Computed values

BaSrReN<sub>3</sub> in No. 194
functional: r²SCAN
⟨V<sub>Bader</sub>⟩(Ba): 28.1 Å^3
⟨V<sub>Bader</sub>⟩(Sr): 17.5 Å^3
⟨V<sub>Bader</sub>⟩(Re): 21.7 Å^3
⟨V<sub>Bader</sub>⟩(N): 19.2 Å^3

BiInS2 in P3m1
functional: r2SCAN+rVV10 shifted to the HSE06 gap
ordinary refractive index at 589 nm: 4.27
index of refraction for c-polarized light (589 nm): 4.11

Pd5Pt2In2 in C2/m
functional: r²SCAN
volume per atom: 16.0 Å^3/atom

HfIrPdZn in No. 216
functional: r²SCAN
formation energy from the elements: -0.74 eV per atom

Sc5Pd4Au in P4/mmm
functional: r²SCAN
C<sub>abs</sub>/V of a small sphere in water (400–700 nm): 31 μm²/μm³
C<sub>abs</sub>/V of a small sphere in water (700–1350 nm): 6.4 μm²/μm³

K<sub>3</sub>Bi<sub>5</sub>Cu<sub>2</sub>S<sub>10</sub> in No. 58
functional: r2SCAN+SOC
r2SCAN E<sub>g</sub> w/ SOC: 0.40 eV

Sc<sub>5</sub>AgAu<sub>4</sub> in No. 123
functional: r²SCAN
remark: metallic, and in good metals electrons carry most of the heat
ratio of bulk to shear moduli (K/G): 2.69
longitudinal sound velocity v<sub>L</sub>: 4.15 km/s
transverse sound velocity: 2.07 km/s
average sound velocity: 2.32 km/s
Debye temperature θ<sub>D</sub>: 257 K
minimum lattice thermal conductivity: 0.64 W m-1 K-1

LaIr<sub>2</sub>Zn<sub>5</sub> in No. 71
functional: r²SCAN
Ir–Zn nearest-neighbor distance: 2.45 Å
La–Ir nearest-neighbor distance: 3.04 Å

GdSiO in No. 166
functional: r²SCAN
electron DOS mass m<sub>de</sub>: 1.3 m_e
conduction-band effective DOS at 300 K: 3.8e+19 cm^-3
ΔE to next CB (same spin): 0.03 eV
hole mass: 1.0 m_e
density-of-states mass m<sub>d</sub>* for holes: 2.4 m_e
valence band effective density of states N<sub>v</sub> at 300 K: 9.3e+19 cm^-3

V4Ru4Rh5 in I4/m
functional: r²SCAN
ρλ product along the least favorable axis: 15.2 ×10⁻¹⁶ Ω m²

WCoNi<sub>2</sub> in No. 63
functional: r²SCAN
tungsten 5d occupation number per atom: 5.1
normalized first moment of the occupied W 5d projected density of states about E<sub>F</sub>: -3.75 eV
cobalt 3d occupation number per atom: 7.8
normalized first moment of the occupied Co 3d projected density of states about E<sub>F</sub>: -2.58 eV
nickel 3d occupation number per atom: 8.8
normalized first moment of the occupied Ni 3d projected density of states about E<sub>F</sub>: -2.60 eV

C<sub>7</sub>H<sub>6</sub>ClNS in No. 14
functional: r2SCAN+rVV10
H–N nearest-neighbor distance: 1.02 Å
C–H nearest-neighbor distance: 1.08 Å
C–N nearest-neighbor distance: 1.33 Å
nearest-neighbour spacing d(C–C): 1.38 Å
C–S nearest-neighbor distance: 1.68 Å
C–Cl nearest-neighbor distance: 1.73 Å

LaAu<sub>11</sub>Sn in No. 12
functional: r²SCAN
plasma frequency: 4.19 eV
RMS Fermi velocity: 6.73 ×10⁵ m/s
electrical resistivity times electron MFP: 20.0 ×10⁻¹⁶ Ω m²
ω<sub>p</sub>,min: 3.75 eV
highest plasma frequency ω<sub>p</sub> in any direction: 4.66 eV
best-axis ρλ: 17.1 ×10⁻¹⁶ Ω m²

ScZrFeIr in No. 216
functional: r²SCAN
D(E<sub>F</sub>) with spin-orbit interaction: 0.37 per eV per atom
cohesive energy with SOC: 5.72 eV per atom

C<sub>38</sub>H<sub>24</sub>Co<sub>2</sub>N<sub>6</sub>O<sub>10</sub> in No. 2
functional: r2SCAN+rVV10
N–H nearest-neighbor distance: 1.02 Å
H–C nearest-neighbor distance: 1.08 Å
C–O nearest-neighbor distance: 1.23 Å
N–C nearest-neighbor distance: 1.34 Å
nearest-neighbour spacing d(C–C): 1.38 Å
Co–O nearest-neighbor distance: 1.98 Å

Mg<sub>4</sub>SnS<sub>6</sub> in No. 9, 119Sn nuclear gamma resonance (NGR) spectrum
functional: r²SCAN
Sn Mössbauer isomer shift with respect to CaSnO<sub>3</sub> or SnO<sub>2</sub>: 1.29 mm/s
Mössbauer quadrupole splitting of tin: 0.74 mm/s
electric field gradient V<sub>zz</sub> at Sn: -8.29 ×10²¹ V/m²
electric field gradient asymmetry η at the tin nucleus: 0.72

Au2CeIn in Fm-3m
functional: r²SCAN
C<sub>abs</sub>/V of a small sphere in water (400–700 nm): 25 μm²/μm³
C<sub>abs</sub>/V of a small sphere in water (700–1350 nm): 4.0 μm²/μm³

Sc2S3-type Yb<sub>2</sub>Se<sub>3</sub>
functional: r2SCAN+rVV10
ρλ product along the least favorable axis: 114 ×10⁻¹⁶ Ω m²

Ca<sub>4</sub>Al<sub>3</sub>CrSiBO<sub>14</sub> in No. 1
functional: r2SCAN+U
electron band mass: 11.00 m_e

NdSmCl<sub>3</sub> in No. 12
functional: HSE
remark: 4f levels left out
calculated smallest direct band-gap energy E<sub>g</sub>,dir: 1.15 eV

LiCeHf<sub>2</sub>N<sub>4</sub> in No. 63
functional: r²SCAN
volume per atom: 12.0 Å^3/atom

V<sub>6</sub>CoAs in No. 200
functional: r²SCAN
reflectivity (450 nm): 62 %
reflectivity (550 nm): 64 %
reflectivity (633 nm): 65 %
reflectivity (650 nm): 66 %

CsRbSrF<sub>4</sub> in No. 107
functional: r2SCAN shifted to the HSE06 gap
direct absorption onset at α = 1 μm⁻¹: 7.72 eV
calculated absorption onset energy minus bandgap: 0.18 eV
direct absorption onset at α = 10 μm⁻¹: 9.11 eV
direct absorption coefficient at 589 nm: 0.00 per μm
photovoltaic efficiency limit of a 0.5 μm film from direct optical transitions: 0.0 %

C15 NpFe2 in Fd-3m
functional: r²SCAN
optical dielectric constant (real part, 633 nm): 0.30
imaginary permittivity ε″ at 633 nm: 30